GGA-PBEsol run on (112̄0) rhombohedral InGa₄PSb₄ surface (No. 160), 6.4 Å film finished: surface energy = 0.51 J/m2
GGA-PBEsol run on Nb4Mo3Ru2 (P-3m1) finished: density of states within about 0.2 eV of the Fermi level = 0.655 states/eV per atom
rVV10 run on monoclinic InSbSe (No. 6), nanosheet, 1 layer finished: cleavage energy = 0.34 J/m2
r²SCAN run on MnAu2Zn (Fm-3m), (110) surface, 4.4 Å film finished: density of states within about 0.2 eV of the Fermi level = 0.443 states/eV per atom, largest spin moment on one atom = 4.457 μB
AM05 run on TiMo3N4 (P3m1) (remark: doubtful: it includes the strain energy of another functional's geometry) finished: formation energy = -0.82 eV/atom
GGA-PBEsol run on Ca3Mg3In2Ga (P-62m) (remark: without LO-TO splitting) finished: highest zone-center phonon frequency = 214 cm-1
GGA-PBEsol run on monoclinic InAl₇N₈ (No. 8), neutral vacant Al site (Va_Al) (site 4 of 5), 32-atom cell (remark: doubtful: the moment doesn't fit the electron count, so bands are partly filled on this k-mesh) finished: net spin moment of the cell = 1.875 μB, largest spin moment on one atom = 0.453 μB
r²SCAN run on Ag2SiTe3 (P21/c), (010) surface, 7.3 Å film finished: ionization energy = 5.34 eV